DFT results

Q: What does GGA-PBE give for substitutional gallium on the silicon site (Ga(Si)) in Cu2HgSiSe4 (space group I-4, #82) (substitution level 1/4)?
A: The theoretical gap between filled and empty levels is 0.000 eV.

Measurements on the (110) surface of InP (F-43m) find an electron affinity of 4.38 eV (single crystal, (110) face, photoelectric threshold minus gap).
Task: estimate the HSE06@PBE result for the InP (110) surface (slab thickness = 12.6 Å).
Answer: electron affinity 4.0 eV

Q: What does BLYP give for the ordered Zr0.5Ti0.5N (110) surface (space group P4/mmm, #123) (slab thickness = 8.8 Å) (remark: doubtful: it includes the strain energy of another functional's geometry)?
A: The surface energy is 1.0 J/m2.

Task: estimate the GGA-PBEsol result for the CdSnP2 (11-20) surface (space group R3m, #160) (slab thickness = 8.3 Å).
Answer: mean distance to the nearest neighbour 2.478 Å, distance between the film's outermost nuclei 7.207 Å and shortest distance between two atoms 2.411 Å

Task: estimate the GGA-PBE result for ordered Hf0.25Zr0.75O2 (space group P1, #1) (remark: doubtful).
Answer: hole mass (harmonic mean over directions) 2.485 m_e

Task: estimate the DFT-LDA result for a 2D sheet of BiSbI6 (remark: doubtful: the cell and its end members may not have kept one structure).
Answer: energy of mixing from BiI3 and SbI3 as such sheets 0.272 meV/atom

Q: What does PET-OMAD-S (machine-learned potential) give for the ZrN (10-10) surface (space group P63/mmc, #194) (slab thickness = 5.5 Å)?
A: The surface energy is 2.1 J/m2.

Q: What does GGA-PBEsol give for a neutral carbon vacancy defect (Vac(C)) (next to 1 Si) in ZrSiC2 (space group R3m, #160) (biaxial ε∥ = +3.6%, (0001) plane in the ordered lattice's basis, cell size 28 atoms)?
A: The largest shift of a host atom is 0.455 Å.